Fe6Ge6Sr [No. 191] by r²SCAN → ρλ product along the least favorable axis 49.5 ×10⁻¹⁶ Ω m²
CaAg2SiTe4 [I222] by r²SCAN+rVV10 → ρλ product along the least favorable axis 916 ×10⁻¹⁶ Ω m²
NdNi4Si [No. 65] by r²SCAN → ρλ product along the least favorable axis 15.2 ×10⁻¹⁶ Ω m²
NiScZr [No. 8] by r²SCAN → ρλ product along the least favorable axis 48.9 ×10⁻¹⁶ Ω m², current spin polarization 8 %
Co4Ga5Ni [No. 123] by r²SCAN → ρλ product along the least favorable axis 15.3 ×10⁻¹⁶ Ω m²
Fe3Ni6Zn [No. 11] by r²SCAN → ρλ product along the least favorable axis 14.1 ×10⁻¹⁶ Ω m², current spin polarization 80 %
LiCuAu2 [P4/mmm] by r²SCAN → ρλ product along the least favorable axis 14.1 ×10⁻¹⁶ Ω m²
O8SbSrV2 [No. 12] by r²SCAN+U → ρλ product along the least favorable axis 481 ×10⁻¹⁶ Ω m²
HfRh5Si [No. 123] by r²SCAN → ρλ product along the least favorable axis 11.6 ×10⁻¹⁶ Ω m²
CS2Sc6Se3 [No. 12] by r²SCAN → ρλ product along the least favorable axis 29.4 ×10⁻¹⁶ Ω m²
InLaSn2 [No. 123] by r²SCAN → ρλ product along the least favorable axis 13.6 ×10⁻¹⁶ Ω m²
Ga6SnZn [No. 2] by r²SCAN → ρλ product along the least favorable axis 10.3 ×10⁻¹⁶ Ω m²